DFT results

B6Be13C2Si3(112) surface (space group P1) by r²SCAN (remark: may be polar) => surface energy 1.5 J/m2
Sc2Te2S (space group P21/m) by r2SCAN+rVV10 => formation energy -1.6 eV/atom